r²SCAN predicts that Lu2Zr2O7 (C2/m) has a calculated smallest direct gap of 4.821 eV.
HSE06 gives the (110) surface of AuAg5 (P4/mmm) (6.1 Å film) a calculated band-gap energy of 0.00 eV.
LAK gives Pd2Sn4Sb (R-3m) an electronic density of states near the Fermi level (within about 0.4 eV) of 0.418 states/eV per atom.
MS-PBEl predicts that CaScCu2Ge2 (P-3m1) has a ΔH_f of -0.59 eV/atom.
r²SCAN predicts that Zr substituting for Mg (3-fold site) in hexagonal Mg3BN3 (1 in 18) (remark: doubtful) has a net magnetic moment of the simulation cell (spin only) of 0.250 Bohr magnetons and a maximum atom-resolved spin moment of 0.076 Bohr magnetons.
LDA predicts that the (110) surface plane of Cd2OSe (I-42d) (7.9 Å film) (remark: doubtful: it includes the strain energy of another functional's geometry) has a surface energy per unit area of 0.61 J/m².
HSE06 predicts that the (001) surface plane of InGaTe3 (P21/c) (11.0 Å film) has a calculated band-gap energy of 1.51 eV.
r²SCAN predicts that Cd substituting for Pd in Pd4Ag3Cu (C2/m) (1 in 16) has an electronic density of states near the Fermi level (within about 0.4 eV) of 0.458 states/eV per atom.